DFT results

compound  case  method  remark  ΔE relative to wurtzite [meV per formula unit]
Ca+Zr co-substituted rocksalt GaN (cation-site fractions: 4.17% Ca, 4.17% Zr)  fully relaxed, single Ga44Ca2Zr2N48 SQS  r2SCAN  the same calculation in r2SCAN+rVV10 missed its lab check  791.6
planar-constrained hexagonal h-GaN with 8.33% of the cations replaced by Ca and 8.33% by Si  fully relaxed, single Ga40Ca4Si4N48 SQS  HSE06 on r2SCAN+rVV10 geometries  not checked against measurements  435.8
layered hexagonal (held flat) Al0.75Sc0.25N with Zn on 2.08% of the cation sites and Si on 2.08% of the cation sites  stress-free, one quasi-random Al34Sc12SiZnN48 cell  PBEsol  not checked against measurements  84.5
cubic zinc-blende AlN with 8.33% of the cations substituted by B  fully relaxed, single Al44B4N48 SQS  LDA  not checked against measurements  42.0
zinc blende GaN co-doped with 12.5% Ca and 12.5% Zr on the cation sites  fully relaxed, single Ga36Ca6Zr6N48 SQS  r2SCAN  not checked against measurements; sensitive to the k-mesh or electronic state  40.3
rock salt AlN with Ca on 12.5% of the cation sites and Si on 12.5% of the cation sites  stress-free, one quasi-random Al36Ca6Si6N48 cell  r2SCAN+rVV10  this method missed its lab check  413.2
NaCl-type Ga0.75Sc0.25N with Lu substituting 12.5% of the cations  fully relaxed, single Ga30Sc12Lu6N48 SQS  r2SCAN+rVV10  this method missed its lab check  332.5
NaCl-type AlN with Dy substituting 4.17% of the cations  fully relaxed, single Al46Dy2N48 SQS  HSE06 on r2SCAN+rVV10 geometries  the same calculation in r2SCAN+rVV10 missed its lab check  334.6